Calculated properties

Formula  Space group  System  Theory  Result
CdSrBaB₂O₆  Cm, no. 8  -  HSE06  calculated minimum direct band gap 4.765 eV
CdSr₂AsSb  Cmc2₁, no. 36  (010) biaxial strain, ε = +0.5%  PET-OMat-S (machine-learned potential)  volume 32.3 Å³ per atom
Co₂BaC₂  I4/mmm, no. 139  -  MS1  volume 13.2 Å³ per atom
Ti₂HfN₂  Immm, no. 71  under 10 GPa  PBEsol+DMFT  largest persistent d-electron local moment in the paramagnet 0.070 μB; maximum instantaneous local moment of a d shell 1.503 μB; quasiparticle mass enhancement 1/Z 1.134
HfCuScS₄  Imma, no. 74  -  PBE0+SOC  calculated band gap 1.55 eV
Al₃Ga₂In₂Sb₇  R3m, no. 160  -  PET-OMat-S (machine-learned potential)  formation energy per atom -0.12 eV atom⁻¹
CoSb2-type IrN₂  -  uniaxially strained by -0.75% along [100]  B3LYP+SOC  wavenumber of the lowest-lying optical phonon at the Brillouin zone centre (negative if imaginary) 175.9 cm⁻¹
Li₃PS₄  P4̄3m, no. 215  -  LDA  volume 24.7 Å³ per atom